First-principles data

TiSi2C3 [No. 156], in the unit cell of TaSi2C3 / PBEsol / min. optical phonon freq. at Γ (imag. as negative) 130.7 1/cm
MgZn5Te6 [No. 156], -0.8% (10-10) biaxial strain / PBEsol / min. optical phonon freq. at Γ (imag. as negative) 21.87 1/cm
Ba3TiSn2O9 [No. 164] / PBEsol / min. optical phonon freq. at Γ (imag. as negative) 93.67 1/cm / average high-frequency dielectric constant 5.160 / orientation-averaged phonon thermal conductivity at 300 K 5.534 W/m-K / lattice thermal conductivity κ_⊥ (normal to c) at 300 K 5.600 W/m-K / lattice thermal conductivity κ_L along c at 300 K 5.402 W/m-K / lattice thermal conductivity (κ_xx + κ_yy + κ_zz)/3 at 300 K with one isotope per element 5.564 W/m-K
NaO [No. 12] / r²SCAN / min. optical phonon freq. at Γ (imag. as negative) 92.83 1/cm / average high-frequency dielectric constant 2.317 / mean long-wavelength refractive index 1.522
Mg5Y [No. 65] / r²SCAN / min. optical phonon freq. at Γ (imag. as negative) 140.7 1/cm
K2CaTe2 [No. 72] / PET-OMAD-S+D3(BJ) (machine-learned potential) / min. optical phonon freq. at Γ (imag. as negative) 36.80 1/cm
PtNi5 [No. 187], +0.75% (0001) biaxial strain / MEAM (force field) / min. optical phonon freq. at Γ (imag. as negative) 59.20 1/cm
CsYW2O8 [P-3m1] / PBEsol / min. optical phonon freq. at Γ (imag. as negative) 34.69 1/cm / average high-frequency dielectric constant 2.823 / mean long-wavelength refractive index 1.680 / optical birefringence (extraordinary minus ordinary) -0.046
AsSeBr [No. 11], in the unit cell of AsSeCl / rev-vdW-DF2 / min. optical phonon freq. at Γ (imag. as negative) 72.65 1/cm
Ag2CdSiSe4 [I-42m], -0.5% uniaxial strain along [001] / HSE06 / min. optical phonon freq. at Γ (imag. as negative) 33.42 1/cm
CuSiAsSe [R3m] / PBEsol / min. optical phonon freq. at Γ (imag. as negative) 59.36 1/cm
In3Al2As3Sb2 [R3m], +3% biaxial strain in the (10-10) plane, other dimensions held / MACE-MPA-0 (machine-learned potential) / min. optical phonon freq. at Γ (imag. as negative) 28.11 1/cm